First-principles data

[MACE-MPA-0+D3(BJ) (machine-learned potential)] trigonal Zn2Hg2STe3 (P3m1, trigonal): bulk modulus K = 47 GPa
[r2SCAN+rVV10] rhombohedral PbBi2S4 (R-3m, rhombohedral): bulk modulus K = 39 GPa [experimental value: PbBi2S4 (galenobismutite, Pnma): bulk modulus = 51 GPa (single crystal, third-order Birch-Murnaghan fit to 20.9 GPa, X-ray diffraction under pressure)]
[rev-vdW-DF2] monoclinic Tl2TeS4 (C2/m, monoclinic): bulk modulus K = 20 GPa
[PBEsol] YCuS2 (C2/m), on the lattice of YCuSe2: bulk modulus K = 39 GPa
[r²SCAN] cubic NiSi2 (Fm-3m, cubic): bulk modulus K = 162 GPa
[PET-OMat-S (machine-learned potential)] rhombohedral Co4ZnGa3 (R-3m, rhombohedral): bulk modulus K = 172 GPa
[PBEsol] tetragonal Rh2ZnNiBi8 (I4/mmm, tetragonal): bulk modulus K = 82 GPa
[PBEsol] TiPd3Au2 (Cmmm): bulk modulus K = 193 GPa